Computed values

## HfS2 (P-3m1) with 2.08% V substitution for Hf (3.1×10²⁰ cm⁻³), bulk layered crystal, periodic array of neutral dopants, at the undoped r2SCAN+rVV10 lattice, no spin-orbit coupling
LAK on r2SCAN+rVV10 geometries results
remark: not checked against measurements
theoretical mean position of the majority-spin V d level in the band gap with respect to the valence band top: 0.70 eV
theoretical bottom of the majority-spin V d level in the gap, above the valence band edge: 0.68 eV
theoretical top of the majority-spin-channel V d defect band in the gap, referenced to the VBM: 0.72 eV
occupation of the majority-spin V d level in the band gap: 0.0 %
V-projected weight of the spin-majority V d gap state: 80 %

## reaction IrCl(CO)3* → IrCl(CO)2* + CO* on Si-terminated IrSi(011) (axes b < a < c) precovered with 7.6 Si per nm², 1.57 nm² cell
harmonic transition-state theory on rev-vdW-DF2 results
remark: this method missed its lab check on clean surfaces' barriers; only an estimate, as no saddle converged; may be too fast, as any rise to the separated fragments isn't counted
log10 of the fraction of gas-phase collisions with the surface that lead to reaction at 300 °C: 0.0

## Si–H bond scission by F⁻(aq) in the silicon model cluster Si(SiH3)3–H, 4 further explicit waters, etchant at 1 mol/L, associative path
r2SCAN-D4/SMD//B3LYP-D4 results
remark: this method missed its lab check
ΔG‡(25 °C, largest rise from reactants or any earlier minimum): 114.0 kJ/mol
decadic logarithm of the Eyring–Polanyi rate per bond in s⁻¹ at 25 °C with etchant at 1 mol dm⁻³: -7.2

## Si dangling bond backed by two O and one Si near the SiO2/Si(111) interface, 1.4 Å into the amorphous SiO2 from interface 1, total charge +1, reaction: Si-H + H in a bond of the channel → bare Si + H2
hybrid DFT (HSE06) results
remark: one path at one site in one model; the reactants have a lower arrangement; this method missed its lab check
activation barrier in the forward direction: 1.25 eV
energy difference between final and initial states, E_f − Ei: 0.16 eV

## the reaction Ti(Cp)* → Ti* + (Cp)* on Si/Ti-terminated Ti5Si3(0001)
RPBE//rev-vdW-DF2 results
forward activation barrier from the adsorbed reactant: 1.82 eV

## θ-Al2O3 (C2/m), N on O's site next to Si on Al's site, charge +1, spin 1/2, on the Al site with 4 O at a mean 1.77 Å and the O site with 3 Al at a mean 1.79 Å, about C1 symmetry, nucleus: Al with 5 O at 1.87 to 2.00 Å and 1 N at 1.97 Å, 1.97 Å from the atom with the most spin
DD-PBE0 on HSE06 geometries results
remark: the isotropic part lacks core polarization
isotropic ²⁷Al HFCC: -23.5 MHz
axial part b of the aluminum-27 hyperfine interaction (A∥ = A_iso + 2b): 0.65 MHz

## bare, unpassivated (100) MgO, surface Mg atom (bonded to 5 O, and to F of the adsorbate; 0.1 Å above the adsorbate-free surface's top heavy atom; one of 4 alike) beside intact adsorbed MoF6, coverage 0.71 per nm²
PBEsol ΔSCF on r2SCAN+rVV10 geometries results
remark: its lab check passed, but had no case like this; its calibration, in a metal, may not carry over; a bond of the surface opens
Mg 2p3/2 core ionization energy (relative to the vacuum level of the surface with no adsorbate, calibrated using one experimental peak): 53.74 eV

## O interstitial near the m-HfO2(001)/a-SiO2 interface, 0.3 Å into the monoclinic HfO2 from interface 2, bonded to 2 Si at charge +2, bonded to 2 Si at charge -2
DFT (r2SCAN) results
remark: one site in one model; a metastable level in HSE06; the defect moves or rebonds away from this site; the same calculation in HSE06 missed its lab check
(0/-1) charge transition level above the VBM of monoclinic HfO2: 1.80 eV
(-1/-2) charge transition level above the VBM of monoclinic HfO2: 1.50 eV